Compound, Space group, System, Theory, Remark, Formation energy [eV]
SnGe2N4, Imma, "neutral missing N atom (next to 3 Ge and 1 Sn), 28-atom cell, from the pure elements", LDA, doubtful: it includes the strain energy of another functional's geometry, 2.07
α-tungsten diphosphide, -, "neutral missing W atom, 36-atom cell, P-rich", PBEsol, -, 1.34
sylvanite AgAuTe4, -, "neutral missing Te atom (4-fold site), 24-atom cell, from the pure elements", PET-OMAD-S (machine-learned potential), -, 0.96
ReMgSr2O6, Fm-3m, "neutral missing Mg atom, 40-atom cell, from the pure elements", r2SCAN, -, 4.66
HfNbCN, P3m1, "neutral Nb vacancy, 36-atom cell, from the pure elements", WC, doubtful: it includes the strain energy of another functional's geometry, 5.81
SiAl2, P-3m1, "neutral missing Si atom, 27-atom cell, Al-rich", PBE, -, 0.02
NiLaSi, I4_1md, "neutral missing Ni atom, 30-atom cell, from the pure elements", PET-OMat-S (machine-learned potential), -, 1.39
Ti3VSi2C2, P3m1, "neutral C vacancy (next to 3 Ti and 3 V), 32-atom cell, from the pure elements", r²SCAN+D3(BJ)-ATM, doubtful, 2.70
NbWS2Se2, P-6m2, "neutral Nb vacancy, 24-atom cell, from the pure elements", PBE, doubtful: it includes the strain energy of another functional's geometry, 3.52
InSc2YN4, P2/m, "neutral missing Y atom, 32-atom cell, from the pure elements", SevenNet-0 (machine-learned potential), -, 6.48
Mo2WS6, -, "neutral missing S atom in a sheet, 36-atom cell, from the pure elements", r²SCAN+D3(BJ), -, 3.17
Al5InP6, P3m1, "neutral missing P atom (site 2 of 6), 48-atom cell, from the pure elements", PBEsol, -, 3.89